## Mg$_6$Au$_2$Al [Immm]
DFT (r2SCAN) results
interband ε2 (3 eV): 5.4
interband ε2 (5 eV): 1.7